First-principles data

Mo$_{2}$Fe$_{3}$O$_{10}$ [P$\bar{1}$, #2]; r2SCAN+U; maximum on-site magnetic moment: 3.89 Bohr magnetons; saturation magnetic polarisation J$_{s}$: 0.00 T; energy change from FM to the most stable non-FM ordering: -71 meV per magnetic atom
CsPO$_{3}$ [Pca2$_{1}$, #29]; r2SCAN+rVV10; volume per atom: 19.1 Å3/atom